Formula & System & Theory & Remark & q$_{IAO}$(Zn) in the ground state [e] \\
\hline
bilayer of a-HfO$_2$ on top of a-InGa$_3$Zn$_2$O$_8$ & Zn atom (bonded to 4 O at 1.94 to 2.09 Å; 4.7 Å from the defect's centre; 0.5 Å into the amorphous InGa3Zn2O8 from the interface) at an O vacancy with added H (charge +3; 4.2 Å into the amorphous InGa3Zn2O8 from the interface) in a stack & HSE06 & one small model of the interface; includes a wider rearrangement of the stack; atoms move off their sites; the passivant doesn't stay bonded at the defect & 1.49 \\
bilayer of a-Al$_2$O$_3$ on top of a-In$_3$GaZn$_2$O$_8$ & Zn atom (bonded to 3 O at 1.99 to 2.12 Å and 1 Zn at 2.48 Å; 2.0 Å from the defect's centre; 7.3 Å into the amorphous In3GaZn2O8 from the other interface) at an O vacancy (charge 0; 6.8 Å into the amorphous In3GaZn2O8 from the interface) in a stack & HSE06 & one small model of the interface; includes a wider rearrangement of the stack; atoms move off their sites & 1.15 \\